Relaxed structures from a DFT study of Cl on O's site next to La on Zr's site in ZrO2 (P21/c)

They can include metastable forms and reference structures, such as a clean host or a free molecule. Learned potentials proposed many of the starting structures, and made any amorphous part.

A periodic cell (ClLaO95Zr47, charge +2), relaxed in HSE06:
144
Lattice="-4.2653 -10.3944 -5.2491 4.2653 -10.3944 5.2491 -11.1837 5.1972 5.2491" pbc="T T T"
Zr -3.368 -10.17 -3.752
O -4.981 -9.073 -2.75
O -4.474 -6.537 -2.508
O -4.576 -11.65 -2.426
O -7.777 -9.629 -1.963
O -2.473 -14.66 -1.83
O -2.625 -9.492 -1.841
O -2.608 -4.227 -1.774
Zr -6.113 -5.47 -1.545
Zr -5.977 -10.509 -1.383
Zr -8.97 -8.033 -1.094
Zr -3.768 -7.984 -1.096
Zr -3.764 -13.239 -1.049
O -7.178 -12.108 -0.951
O -2.102 -17.275 -0.754
O -2.111 -12.074 -0.769
O -7.251 -6.983 -0.817
O -12.368 -6.918 -0.811
O -2.083 -6.894 -0.791
O -5.559 -3.982 -0.172
O -0.183 -19.439 -0.149
O -5.385 -14.32 -0.085
O -0.207 -14.308 -0.105
O -10.528 -9.151 -0.114
O -5.351 -9.108 -0.08
O -0.24 -9.137 -0.108
O -10.561 -3.953 -0.111
O -10.044 -6.496 0.109
O -4.939 -6.477 0.117
O -4.919 -11.635 0.17
O -8.169 -8.749 0.732
O -3.042 -13.895 0.799
O -3.048 -8.659 0.813
O -13.334 -3.489 0.803
O -8.26 -3.483 0.796
O -3.421 -3.364 0.809
Zr -1.307 -17.938 1.104
Zr -6.472 -12.778 1.094
Zr -1.329 -12.765 1.085
Zr -11.639 -7.588 1.106
Zr -6.51 -7.578 1.112
Zr -1.324 -7.583 1.11
Zr -11.63 -2.374 1.11
Zr -6.561 -2.42 1.091
La -1.355 -2.636 1.199
Zr -4.273 -15.38 1.535
Zr 0.92 -15.352 1.535
Zr -9.397 -10.195 1.523
Zr 0.914 -10.169 1.518
Zr -9.425 -4.993 1.523
Zr -4.302 -5.02 1.537
Zr 1.007 -5.049 1.542
Zr -4.589 0.282 1.549
Zr -4.235 -10.165 1.56
O -2.564 -16.504 1.822
O -7.677 -11.291 1.801
O -2.546 -11.284 1.833
O -12.874 -6.109 1.834
O -7.705 -6.101 1.814
O -2.484 -5.994 1.779
O -7.679 -0.869 1.823
O -0.717 -14.297 2.492
O -5.846 -14.242 2.505
O -10.948 -9.067 2.503
O -0.662 -9.1 2.522
O -5.826 -9.047 2.511
O -10.988 -3.866 2.515
O -5.835 -3.856 2.511
O -5.933 1.387 2.528
O -5.368 -16.932 2.735
O -0.239 -11.759 2.745
O -10.475 -11.743 2.738
O -0.199 -6.597 2.744
O -10.532 -6.531 2.736
O -5.379 -6.525 2.739
O -0.487 -4.043 2.684
O -10.509 -1.333 2.741
O -5.367 -1.304 2.727
O -5.368 -11.721 2.751
O 1.764 -9.349 3.279
O -8.638 -14.694 3.395
O -3.551 -14.747 3.422
O -8.623 -9.487 3.392
O -3.51 -9.505 3.439
O -8.644 -4.302 3.382
O -3.46 -4.295 3.393
O -8.657 0.878 3.42
Zr -6.928 -15.806 3.727
Zr -12.031 -10.613 3.747
Zr -6.925 -10.602 3.714
Zr -1.824 -10.622 3.708
Zr -12.095 -5.411 3.718
Zr -6.95 -5.404 3.717
Zr -1.765 -5.425 3.736
Zr -12.057 -0.232 3.714
Zr -6.993 -0.234 3.76
Zr 0.235 -13.302 4.115
Zr -4.725 -13.215 4.142
Zr -9.835 -8.011 4.146
Zr 0.479 -7.998 4.13
Zr -9.861 -2.843 4.145
Zr -4.667 -2.808 4.116
Zr -9.82 2.398 4.138
Zr -9.782 -13.182 4.151
Zr -4.721 -8.006 4.151
O -3.022 -12.133 4.423
O 1.994 -11.991 4.435
O -3 -6.905 4.427
O -8.113 -12.077 4.475
O -8.141 -6.886 4.46
O -8.155 -1.708 4.464
O -6.269 -9.13 5.125
O -1.152 -9.101 5.139
O -6.241 -3.933 5.106
O -11.3 1.156 5.102
O -10.914 4 5.238
O -5.798 -6.453 5.337
O -5.804 -1.282 5.35
O -5.801 -11.657 5.374
O -10.926 -11.622 5.382
O -0.785 -11.65 5.362
O -10.949 -6.459 5.363
O -0.66 -6.459 5.355
O -10.926 -1.319 5.382
Cl 1.754 -10.667 5.463
O -9.066 -8.696 6.033
O -3.961 -8.657 6.049
O -9.035 -3.561 5.965
O -3.922 -3.451 5.993
O -9.071 1.703 6.043
O 1.195 -8.703 6.116
Zr -7.363 -7.578 6.331
Zr -2.274 -7.521 6.316
Zr -7.353 -2.407 6.313
Zr -5.092 -4.966 6.716
Zr -5.141 -10.169 6.768
O -3.398 -6.031 7.044
O -8.58 -11.277 7.1
O -8.57 -6.125 7.125
O -8.534 -0.953 7.108
O -6.707 -9.043 7.749
O -6.662 -3.869 7.714
O -6.187 -6.519 7.921
Zr -7.651 -5.303 8.844

A periodic cell (ClLaO95Zr47), relaxed in HSE06:
144
Lattice="-4.2653 -10.3944 -5.2491 4.2653 -10.3944 5.2491 -11.1837 5.1972 5.2491" pbc="T T T"
Zr -3.36 -10.174 -3.727
O -4.935 -9.063 -2.758
O -4.524 -6.574 -2.535
O -4.409 -11.676 -2.395
O -2.517 -14.687 -1.815
O -7.823 -9.496 -1.779
O -2.597 -9.501 -1.826
O -2.807 -4.518 -1.768
Zr -6.142 -5.51 -1.558
Zr -6.06 -10.574 -1.524
Zr -3.784 -13.226 -1.066
Zr -9.015 -8.017 -1.085
Zr -3.809 -8.023 -1.107
O -2.07 -17.332 -0.841
O -7.218 -12.119 -0.845
O -2.069 -12.107 -0.79
O -7.284 -6.958 -0.788
O -2.066 -6.972 -0.81
O -12.371 -6.929 -0.818
O -0.202 -19.431 -0.14
O -5.398 -14.338 -0.088
O -0.217 -14.322 -0.104
O -0.216 -9.158 -0.105
O -10.558 -9.134 -0.103
O -5.39 -9.128 -0.118
O -5.638 -4.024 -0.143
O -10.548 -3.935 -0.111
O -10.077 -6.452 0.131
O -4.934 -6.497 0.1
O -4.928 -11.66 0.151
O -3.358 -3.518 0.674
O -3.068 -13.879 0.813
O -8.238 -8.662 0.839
O -3.062 -8.687 0.806
O -13.339 -3.464 0.807
O -8.268 -3.442 0.842
Zr -1.348 -17.974 1.079
Zr -6.483 -12.767 1.094
Zr -1.346 -12.769 1.075
Zr -11.649 -7.578 1.109
Zr -6.512 -7.595 1.106
Zr -1.328 -7.611 1.11
Zr -11.613 -2.384 1.111
Zr -6.536 -2.384 1.119
La -1.399 -2.506 1.197
Zr -4.294 -15.375 1.525
Zr 0.899 -15.391 1.532
Zr -9.4 -10.18 1.536
Zr -4.255 -10.184 1.524
Zr 0.954 -10.185 1.498
Zr -9.409 -4.986 1.54
Zr -4.3 -5.047 1.53
Zr 0.958 -5.026 1.532
Zr -4.282 0.233 1.54
O -2.587 -16.499 1.797
O -7.675 -11.268 1.816
O -2.546 -11.277 1.814
O -12.824 -6.064 1.82
O -7.675 -6.052 1.807
O -2.511 -6.067 1.8
O -7.693 -0.867 1.817
O -2.565 -0.697 1.825
O -0.799 -14.322 2.475
O -5.858 -14.243 2.513
O -5.831 -9.068 2.506
O -0.639 -9.103 2.515
O -10.954 -9.048 2.516
O -10.97 -3.857 2.52
O -5.83 -3.873 2.513
O -5.864 1.345 2.513
O -5.378 -16.931 2.741
O -0.253 -11.793 2.719
O -10.476 -11.715 2.733
O -5.376 -6.554 2.734
O -0.195 -6.596 2.743
O -0.538 -4.017 2.658
O -5.373 -1.336 2.726
O -5.358 -11.73 2.757
O -10.51 -6.532 2.75
O -10.521 -1.333 2.755
O -3.572 -14.753 3.429
O -8.656 -14.712 3.417
O -3.505 -9.523 3.429
O -3.452 -4.286 3.369
O -8.647 0.892 3.426
O 1.686 -9.609 3.466
O -8.662 -9.55 3.463
O -8.671 -4.345 3.471
Zr -6.941 -15.803 3.727
Cl 2.386 -12.518 3.742
Zr -12.047 -10.601 3.73
Zr -6.913 -10.595 3.723
Zr -1.793 -10.617 3.706
Zr -12.076 -5.41 3.723
Zr -6.946 -5.417 3.729
Zr -1.758 -5.442 3.727
Zr -12.113 -0.254 3.723
Zr -6.937 -0.204 3.712
Zr 0.097 -13.384 4.108
Zr -4.698 -8.018 4.148
Zr -4.678 -2.816 4.121
Zr -9.844 2.395 4.139
Zr -4.71 -13.214 4.153
Zr -9.771 -13.148 4.158
Zr -9.834 -8.014 4.158
Zr 0.476 -8.047 4.15
Zr -9.853 -2.807 4.165
O -8.078 -12.112 4.449
O -2.977 -12.139 4.434
O -8.082 -6.985 4.39
O -2.985 -6.926 4.433
O -8.117 -1.72 4.423
O -6.268 -9.119 5.131
O -1.126 -9.148 5.125
O -6.254 -3.924 5.114
O -11.301 1.123 5.089
O -10.908 4.06 5.249
O -0.67 -11.701 5.337
O -5.774 -6.451 5.327
O -5.787 -1.251 5.344
O -10.935 -11.64 5.362
O -5.794 -11.643 5.377
O -10.92 -6.461 5.37
O -0.656 -6.476 5.352
O -10.952 -1.322 5.382
O -3.95 -8.67 6.049
O -3.93 -3.47 6.011
O -9.112 -8.624 6.115
O 1.178 -8.64 6.053
O -9.125 -3.383 6.092
O -9.117 1.761 6.07
Zr -2.229 -7.585 6.334
Zr -7.368 -7.547 6.336
Zr -7.352 -2.354 6.301
Zr -5.086 -4.986 6.72
Zr -5.151 -10.157 6.781
O -8.379 -5.823 6.823
O -8.552 -11.257 7.041
O -3.389 -6.056 7.04
O -8.501 -0.849 7.047
O -6.703 -9.045 7.739
O -6.635 -3.794 7.723
O -6.17 -6.501 7.924
Zr -7.608 -5.185 8.862

A periodic cell (ClLaO95Zr47, charge -1, net moment 1 μB), relaxed in HSE06:
144
Lattice="-4.2653 -10.3944 -5.2491 4.2653 -10.3944 5.2491 -11.1837 5.1972 5.2491" pbc="T T T"
Zr -3.365 -10.175 -3.727
O -4.939 -9.063 -2.756
O -4.495 -6.578 -2.543
O -4.414 -11.678 -2.401
O -2.52 -14.688 -1.817
O -7.82 -9.499 -1.773
O -2.601 -9.51 -1.829
O -2.761 -4.56 -1.8
Zr -6.061 -10.576 -1.524
Zr -6.071 -5.453 -1.544
Zr -3.785 -13.226 -1.067
Zr -8.984 -8.001 -1.085
Zr -3.806 -8.021 -1.106
O -2.069 -17.331 -0.84
O -7.218 -12.123 -0.843
O -2.069 -12.107 -0.796
O -2.048 -6.998 -0.815
O -12.373 -6.93 -0.82
O -7.257 -6.949 -0.784
O -0.208 -19.442 -0.135
O -5.399 -14.337 -0.087
O -0.205 -14.322 -0.126
O -0.217 -9.167 -0.103
O -10.546 -9.129 -0.109
O -5.389 -9.132 -0.118
O -10.557 -3.938 -0.117
O -5.758 -4.017 -0.033
O -4.929 -11.662 0.148
O -4.904 -6.514 0.116
O -10.073 -6.447 0.128
O -3.354 -3.562 0.677
O -3.071 -13.875 0.804
O -8.236 -8.654 0.844
O -3.057 -8.696 0.803
O -13.342 -3.466 0.807
O -8.31 -3.406 0.867
Zr -1.353 -17.965 1.09
Zr -6.478 -12.772 1.096
Zr -1.338 -12.766 1.081
Zr -11.645 -7.578 1.1
Zr -6.511 -7.581 1.098
Zr -1.331 -7.609 1.111
Zr -11.605 -2.39 1.104
Zr -6.517 -2.386 1.117
La -1.414 -2.507 1.188
Zr -4.273 -15.373 1.536
Zr 0.909 -15.392 1.526
Zr -9.398 -10.179 1.529
Zr -4.257 -10.184 1.525
Zr 0.94 -10.198 1.505
Zr -4.32 -5.052 1.544
Zr -9.405 -4.977 1.54
Zr 0.953 -5.025 1.53
Zr -4.292 0.233 1.533
O -2.58 -16.502 1.803
O -7.673 -11.265 1.807
O -2.566 -11.286 1.818
O -12.826 -6.066 1.812
O -2.518 -6.081 1.812
O -7.677 -6.042 1.817
O -7.696 -0.855 1.83
O -2.57 -0.698 1.825
O -0.821 -14.326 2.416
O -5.859 -14.248 2.513
O -10.954 -9.05 2.504
O -5.833 -9.068 2.505
O -0.641 -9.095 2.516
O -10.975 -3.861 2.522
O -5.859 1.349 2.511
O -5.832 -3.87 2.561
O -5.374 -16.928 2.742
O -0.274 -11.78 2.703
O -10.478 -11.718 2.731
O -5.386 -6.557 2.745
O -0.192 -6.59 2.746
O -10.512 -6.536 2.744
O -0.544 -4.014 2.653
O -10.51 -1.341 2.75
O -5.367 -1.336 2.739
O -5.363 -11.734 2.755
O -8.662 -14.719 3.422
O -3.56 -14.728 3.425
O -3.506 -9.517 3.429
O -3.451 -4.285 3.379
O -8.646 0.894 3.435
O -8.665 -9.556 3.459
O 1.68 -9.611 3.47
O -8.679 -4.351 3.486
Zr -6.938 -15.805 3.725
Cl 2.351 -12.531 3.731
Zr -12.046 -10.601 3.729
Zr -6.914 -10.597 3.72
Zr -1.787 -10.627 3.709
Zr -12.077 -5.413 3.719
Zr -6.95 -5.414 3.741
Zr -1.759 -5.442 3.73
Zr -12.119 -0.255 3.706
Zr -6.936 -0.203 3.712
Zr 0.072 -13.446 4.134
Zr -9.833 -8.015 4.149
Zr -4.682 -2.818 4.133
Zr -9.849 2.391 4.14
Zr -9.779 -13.153 4.161
Zr -4.704 -13.216 4.157
Zr -4.699 -8.023 4.15
Zr 0.474 -8.044 4.151
Zr -9.857 -2.807 4.17
O -8.077 -12.125 4.432
O -2.984 -12.13 4.439
O -8.08 -6.99 4.391
O -2.99 -6.919 4.44
O -8.117 -1.723 4.429
O -6.269 -9.117 5.128
O -1.131 -9.13 5.12
O -6.261 -3.926 5.138
O -11.302 1.122 5.087
O -5.777 -6.45 5.335
O -5.79 -1.252 5.349
O -10.918 4.052 5.25
O -0.688 -11.664 5.355
O -10.935 -11.645 5.355
O -5.802 -11.635 5.371
O -10.912 -6.466 5.36
O -0.654 -6.472 5.355
O -10.948 -1.325 5.389
O -3.932 -3.47 6.023
O -3.95 -8.667 6.052
O -9.108 -8.624 6.103
O 1.174 -8.64 6.055
O -9.131 -3.384 6.102
O -9.115 1.76 6.07
Zr -7.372 -7.551 6.34
Zr -2.225 -7.582 6.334
Zr -7.36 -2.359 6.308
Zr -5.093 -4.987 6.732
Zr -5.145 -10.163 6.783
O -8.383 -5.824 6.824
O -8.531 -11.262 7.01
O -3.393 -6.057 7.043
O -8.503 -0.846 7.047
O -6.692 -9.046 7.736
O -6.645 -3.799 7.737
O -6.175 -6.503 7.93
Zr -7.623 -5.199 8.87

A periodic cell (ClLaO95Zr47, charge +2), relaxed in DD-r2SCAN (20.6% exact exchange):
144
Lattice="-4.2734 -10.3983 -5.2344 4.2734 -10.3983 5.2344 -11.1317 5.1992 5.2344" pbc="T T T"
Zr -3.374 -10.184 -3.736
O -4.986 -9.078 -2.736
O -4.462 -6.543 -2.502
O -4.556 -11.656 -2.424
O -7.771 -9.648 -1.938
O -2.482 -14.688 -1.797
O -2.643 -9.522 -1.805
O -2.617 -4.236 -1.733
Zr -6.101 -5.469 -1.535
Zr -5.963 -10.513 -1.38
Zr -8.947 -8.031 -1.089
Zr -3.763 -7.982 -1.088
Zr -3.755 -13.237 -1.04
O -7.14 -12.14 -0.976
O -2.081 -17.302 -0.766
O -2.085 -12.104 -0.782
O -7.21 -7.014 -0.834
O -12.317 -6.945 -0.827
O -2.061 -6.922 -0.805
O -5.55 -3.99 -0.158
O -0.186 -19.451 -0.141
O -5.376 -14.33 -0.073
O -0.212 -14.316 -0.092
O -10.504 -9.157 -0.104
O -5.34 -9.116 -0.07
O -0.248 -9.141 -0.094
O -10.537 -3.957 -0.099
O -0.119 -4.049 -0.134
O -10.007 -6.495 0.108
O -4.915 -6.476 0.114
O -4.896 -11.64 0.166
O -3.048 -13.873 0.827
O -8.16 -8.726 0.755
O -3.057 -8.627 0.846
O -13.309 -3.467 0.828
O -8.253 -3.452 0.826
O -3.452 -3.316 0.849
Zr -1.301 -17.952 1.103
Zr -6.445 -12.788 1.096
Zr -1.318 -12.774 1.088
Zr -11.598 -7.596 1.108
Zr -6.483 -7.586 1.112
Zr -1.314 -7.587 1.113
Zr -11.591 -2.379 1.114
Zr -6.534 -2.423 1.097
La -1.362 -2.657 1.218
Zr -4.255 -15.391 1.537
Zr 0.922 -15.362 1.538
Zr -9.364 -10.204 1.522
Zr 0.916 -10.177 1.52
Zr 1.011 -5.056 1.544
Zr -9.391 -4.999 1.522
Zr -4.283 -5.024 1.535
Zr -4.572 0.282 1.547
Zr -4.218 -10.174 1.559
O -2.44 -5.945 1.744
O -2.53 -16.484 1.801
O -7.626 -11.268 1.776
O -2.51 -11.256 1.807
O -12.809 -6.087 1.813
O -7.654 -6.077 1.788
O -7.626 -0.836 1.794
O -0.711 -14.3 2.499
O -5.825 -14.243 2.511
O -10.911 -9.068 2.507
O -0.657 -9.1 2.528
O -5.806 -9.046 2.513
O -10.953 -3.864 2.52
O -5.818 -3.857 2.515
O -5.912 1.389 2.533
O -5.334 -16.943 2.727
O -10.423 -11.751 2.729
O -0.218 -11.763 2.738
O -5.333 -11.728 2.741
O -0.18 -6.6 2.735
O -10.482 -6.535 2.728
O -5.342 -6.528 2.729
O -0.472 -4.044 2.696
O -10.46 -1.335 2.732
O -5.34 -1.309 2.719
O 1.762 -9.373 3.291
O -3.549 -14.783 3.445
O -8.615 -14.725 3.41
O -8.602 -9.516 3.408
O -8.625 -4.333 3.399
O -3.455 -4.326 3.412
O -8.638 0.852 3.438
O -3.513 -9.542 3.461
Zr -6.891 -15.807 3.722
Zr -11.975 -10.613 3.742
Zr -6.887 -10.601 3.709
Zr -1.805 -10.618 3.702
Zr -12.042 -5.407 3.714
Zr -6.913 -5.4 3.711
Zr -1.743 -5.424 3.735
Zr -12.004 -0.227 3.712
Zr -6.957 -0.228 3.755
Zr 0.241 -13.297 4.116
Zr -9.738 -13.183 4.145
Zr -4.695 -13.214 4.137
Zr -9.79 -8.01 4.14
Zr -4.692 -8.003 4.142
Zr 0.494 -7.998 4.127
Zr -9.816 -2.84 4.138
Zr -4.638 -2.802 4.105
Zr -9.778 2.403 4.134
O -2.971 -12.171 4.387
O -8.051 -12.108 4.447
O 2.006 -11.993 4.433
O -8.08 -6.914 4.432
O -2.95 -6.941 4.389
O -8.091 -1.739 4.428
O -6.237 -9.137 5.121
O -1.139 -9.103 5.134
O -6.207 -3.937 5.101
O -10.861 3.998 5.227
O -0.762 -11.643 5.343
O -10.886 -6.459 5.348
O -5.752 -6.452 5.321
O -0.629 -6.459 5.342
O -5.756 -1.279 5.333
O -5.755 -11.658 5.358
O -10.864 -11.625 5.367
O -10.863 -1.318 5.367
Cl 1.785 -10.692 5.475
O -9.032 -8.68 6.041
O -8.998 -3.543 5.971
O -3.903 -3.424 5.999
O 1.197 -8.684 6.119
O -3.947 -8.627 6.062
O -9.038 1.729 6.053
Zr -7.314 -7.587 6.319
Zr -2.241 -7.529 6.305
Zr -7.303 -2.414 6.298
Zr -5.048 -4.971 6.698
Zr -5.1 -10.177 6.753
O -3.334 -6 7
O -8.512 -11.257 7.07
O -8.506 -6.115 7.098
O -8.459 -0.927 7.068
O -6.665 -9.043 7.74
O -6.615 -3.866 7.7
O -6.131 -6.522 7.899
Zr -7.59 -5.301 8.824

A periodic cell (ClLaO95Zr47), relaxed in DD-r2SCAN (20.6% exact exchange):
144
Lattice="-4.2734 -10.3983 -5.2344 4.2734 -10.3983 5.2344 -11.1317 5.1992 5.2344" pbc="T T T"
Zr -3.362 -10.184 -3.712
O -4.932 -9.058 -2.738
O -4.508 -6.574 -2.533
O -4.392 -11.678 -2.394
O -2.528 -14.719 -1.783
O -2.609 -9.528 -1.794
O -7.825 -9.535 -1.745
O -2.814 -4.531 -1.739
Zr -6.126 -5.506 -1.551
Zr -6.043 -10.57 -1.517
Zr -3.773 -13.224 -1.061
Zr -8.99 -8.016 -1.082
Zr -3.798 -8.017 -1.101
O -2.042 -17.365 -0.86
O -7.172 -12.155 -0.874
O -2.043 -12.137 -0.809
O -12.318 -6.956 -0.835
O -7.241 -6.991 -0.808
O -2.04 -6.997 -0.828
O -0.203 -19.444 -0.128
O -5.386 -14.345 -0.079
O -0.217 -14.329 -0.095
O -0.218 -9.162 -0.095
O -10.53 -9.14 -0.095
O -5.377 -9.132 -0.108
O -5.625 -4.029 -0.135
O -10.519 -3.939 -0.102
O -4.902 -11.661 0.145
O -10.037 -6.452 0.124
O -4.91 -6.495 0.096
O -3.375 -3.48 0.7
O -3.071 -13.855 0.835
O -3.065 -8.657 0.831
O -13.31 -3.44 0.829
O -8.228 -8.635 0.862
O -8.254 -3.417 0.864
Zr -1.334 -17.985 1.079
Zr -6.454 -12.776 1.092
Zr -1.332 -12.777 1.073
Zr -11.607 -7.585 1.109
Zr -6.485 -7.602 1.106
Zr -1.313 -7.615 1.108
Zr -11.571 -2.389 1.111
Zr -6.508 -2.389 1.121
La -1.395 -2.511 1.204
Zr -4.273 -15.385 1.522
Zr 0.905 -15.4 1.531
Zr -9.363 -10.188 1.531
Zr -4.234 -10.191 1.521
Zr 0.961 -10.195 1.497
Zr -4.279 -5.052 1.526
Zr -9.373 -4.993 1.536
Zr 0.963 -5.031 1.529
Zr -4.26 0.228 1.534
O -2.549 -16.476 1.771
O -2.508 -11.251 1.787
O -7.622 -11.243 1.786
O -12.756 -6.038 1.795
O -7.624 -6.028 1.784
O -2.47 -6.032 1.767
O -7.639 -0.84 1.792
O -2.519 -0.657 1.792
O -0.789 -14.321 2.477
O -5.834 -14.244 2.514
O -5.807 -9.067 2.508
O -0.629 -9.101 2.517
O -10.915 -9.048 2.517
O -10.93 -3.855 2.522
O -5.809 -3.872 2.516
O -5.837 1.348 2.513
O -5.341 -16.94 2.728
O -0.23 -11.795 2.707
O -10.423 -11.723 2.721
O -5.321 -11.736 2.743
O -5.34 -6.558 2.724
O -0.172 -6.596 2.73
O -10.457 -6.537 2.737
O -0.525 -4.014 2.66
O -10.468 -1.334 2.743
O -5.333 -1.339 2.713
O -3.564 -14.785 3.444
O -8.632 -14.742 3.431
O -3.499 -9.555 3.446
O -3.446 -4.315 3.384
O -8.62 0.867 3.441
O -8.638 -9.579 3.475
O 1.685 -9.636 3.478
O -8.647 -4.373 3.486
Zr -6.901 -15.804 3.719
Cl 2.407 -12.534 3.719
Zr -11.99 -10.6 3.721
Zr -6.875 -10.594 3.715
Zr -1.769 -10.613 3.698
Zr -12.021 -5.405 3.715
Zr -6.908 -5.413 3.724
Zr -1.734 -5.438 3.72
Zr -12.057 -0.247 3.715
Zr -6.897 -0.2 3.705
Zr 0.112 -13.378 4.101
Zr -4.676 -13.212 4.143
Zr -9.724 -13.15 4.149
Zr -9.785 -8.013 4.146
Zr -4.667 -8.016 4.139
Zr 0.496 -8.042 4.14
Zr -4.646 -2.812 4.111
Zr -9.796 2.401 4.131
Zr -9.805 -2.804 4.155
O -2.926 -12.172 4.399
O -8.013 -12.145 4.414
O -8.021 -7.012 4.362
O -2.935 -6.957 4.397
O -8.053 -1.75 4.39
O -6.233 -9.124 5.126
O -1.105 -9.15 5.118
O -6.218 -3.928 5.109
O -11.25 1.122 5.083
O -10.848 4.061 5.235
O -0.642 -11.694 5.318
O -10.871 -11.642 5.343
O -10.857 -6.461 5.349
O -5.726 -6.452 5.31
O -0.622 -6.474 5.332
O -5.738 -1.25 5.324
O -5.745 -11.645 5.357
O -10.888 -1.319 5.362
O -3.91 -3.441 6.019
O -9.073 -8.608 6.115
O -3.929 -8.646 6.057
O 1.181 -8.611 6.061
O -9.087 -3.363 6.1
O -9.084 1.789 6.079
Zr -7.319 -7.556 6.323
Zr -2.191 -7.592 6.318
Zr -7.302 -2.361 6.288
Zr -5.043 -4.991 6.704
Zr -5.105 -10.166 6.764
O -8.313 -5.81 6.789
O -8.479 -11.235 7.004
O -3.328 -6.03 6.998
O -8.423 -0.819 7.004
O -6.653 -9.05 7.726
O -6.588 -3.792 7.712
O -6.114 -6.505 7.901
Zr -7.552 -5.186 8.847

A periodic cell (ClLaO95Zr47, charge -1, net moment 1 μB), relaxed in DD-r2SCAN (20.6% exact exchange):
144
Lattice="-4.2734 -10.3983 -5.2344 4.2734 -10.3983 5.2344 -11.1317 5.1992 5.2344" pbc="T T T"
Zr -3.369 -10.186 -3.714
O -4.938 -9.06 -2.737
O -4.483 -6.58 -2.54
O -4.399 -11.682 -2.402
O -2.533 -14.722 -1.788
O -2.614 -9.538 -1.8
O -2.764 -4.576 -1.779
O -7.822 -9.535 -1.74
Zr -6.046 -10.573 -1.518
Zr -6.056 -5.451 -1.538
Zr -3.776 -13.225 -1.064
Zr -8.961 -8.001 -1.083
Zr -3.796 -8.018 -1.102
O -2.043 -17.365 -0.86
O -7.174 -12.159 -0.873
O -2.045 -12.138 -0.818
O -12.321 -6.958 -0.838
O -7.218 -6.977 -0.803
O -2.023 -7.024 -0.835
O -0.211 -19.455 -0.124
O -5.388 -14.346 -0.08
O -0.207 -14.33 -0.121
O -0.22 -9.173 -0.094
O -10.52 -9.135 -0.103
O -5.377 -9.137 -0.11
O -10.529 -3.944 -0.109
O -5.751 -4.028 -0.023
O -4.905 -11.663 0.14
O -4.882 -6.512 0.11
O -10.035 -6.448 0.12
O -3.37 -3.53 0.701
O -3.075 -13.855 0.823
O -3.061 -8.669 0.826
O -13.314 -3.443 0.827
O -8.227 -8.628 0.865
O -8.297 -3.384 0.888
Zr -1.341 -17.977 1.089
Zr -6.451 -12.782 1.092
Zr -1.326 -12.775 1.075
Zr -11.604 -7.586 1.099
Zr -6.485 -7.59 1.098
Zr -1.317 -7.615 1.108
Zr -11.564 -2.397 1.102
Zr -6.493 -2.393 1.119
La -1.412 -2.512 1.192
Zr -4.253 -15.384 1.531
Zr 0.915 -15.402 1.522
Zr -9.363 -10.189 1.522
Zr -4.238 -10.192 1.522
Zr 0.945 -10.21 1.503
Zr -4.302 -5.059 1.542
Zr -9.37 -4.985 1.535
Zr 0.957 -5.031 1.525
Zr -4.272 0.227 1.526
O -2.545 -16.483 1.777
O -2.531 -11.263 1.79
O -7.621 -11.241 1.776
O -2.481 -6.051 1.781
O -12.76 -6.041 1.786
O -7.628 -6.021 1.794
O -7.645 -0.83 1.805
O -2.528 -0.662 1.794
O -0.812 -14.327 2.412
O -5.836 -14.25 2.513
O -10.916 -9.052 2.503
O -5.811 -9.069 2.506
O -0.632 -9.095 2.516
O -10.937 -3.86 2.522
O -5.834 1.351 2.51
O -5.812 -3.87 2.563
O -5.339 -16.938 2.727
O -0.254 -11.782 2.687
O -10.426 -11.727 2.717
O -5.328 -11.741 2.74
O -5.353 -6.563 2.734
O -0.17 -6.592 2.731
O -10.462 -6.542 2.728
O -0.532 -4.012 2.653
O -10.459 -1.345 2.736
O -5.33 -1.34 2.726
O -8.639 -14.752 3.435
O -3.552 -14.76 3.436
O -3.5 -9.549 3.443
O -3.446 -4.316 3.394
O -8.622 0.866 3.45
O -8.642 -9.587 3.469
O 1.677 -9.638 3.48
O -8.658 -4.381 3.499
Zr -6.9 -15.807 3.715
Cl 2.371 -12.548 3.706
Zr -11.991 -10.601 3.718
Zr -6.877 -10.597 3.711
Zr -1.764 -10.625 3.7
Zr -12.023 -5.41 3.709
Zr -6.914 -5.412 3.736
Zr -1.737 -5.44 3.722
Zr -12.064 -0.251 3.696
Zr -6.898 -0.2 3.704
Zr 0.087 -13.443 4.125
Zr -4.672 -13.216 4.146
Zr -9.786 -8.015 4.135
Zr -4.669 -8.022 4.14
Zr 0.492 -8.041 4.139
Zr -4.653 -2.814 4.123
Zr -9.803 2.395 4.131
Zr -9.733 -13.156 4.15
Zr -9.81 -2.806 4.159
O -8.013 -12.16 4.395
O -2.937 -12.163 4.405
O -8.02 -7.018 4.36
O -2.942 -6.951 4.404
O -8.054 -1.755 4.394
O -6.235 -9.124 5.122
O -1.112 -9.134 5.112
O -6.226 -3.931 5.132
O -11.252 1.118 5.08
O -10.858 4.052 5.234
O -0.665 -11.661 5.338
O -10.873 -11.649 5.336
O -5.755 -11.638 5.349
O -10.851 -6.466 5.337
O -5.731 -6.452 5.318
O -0.621 -6.472 5.333
O -5.743 -1.252 5.328
O -10.885 -1.323 5.367
O -3.914 -3.442 6.031
O -9.07 -8.609 6.1
O -3.931 -8.645 6.059
O 1.177 -8.615 6.059
O -9.094 -3.365 6.109
O -9.083 1.787 6.077
Zr -7.324 -7.561 6.326
Zr -2.19 -7.591 6.317
Zr -7.312 -2.367 6.294
Zr -5.051 -4.993 6.714
Zr -5.102 -10.174 6.764
O -8.318 -5.812 6.787
O -8.459 -11.242 6.969
O -3.334 -6.033 7
O -8.428 -0.817 7.002
O -6.643 -9.052 7.721
O -6.599 -3.798 7.724
O -6.122 -6.509 7.906
Zr -7.568 -5.201 8.853
